{"compound": "monoclinic Nb2V6SiGe3", "space_group": "C2, No. 5", "method": "GGA-PBEsol", "calculated band-gap energy [eV]": 0.00}
{"compound": "BeZn4Se5", "space_group": "I-4", "method": "PET-OMAD-S (machine-learned potential)", "volume [A^3/atom]": 21.1}
{"compound": "monoclinic ordered HfTe0.25Se0.75", "space_group": "C2, No. 5", "system": "biaxial ε_∥ = -1.6%, (010) plane", "method": "rSCAN", "calculated band-gap energy [eV]": 0.00}
{"compound": "monoclinic C2H6Zn", "space_group": "P2_1/c, No. 14", "system": "2 GPa", "method": "DFT-LDA", "calculated band-gap energy [eV]": 4.18}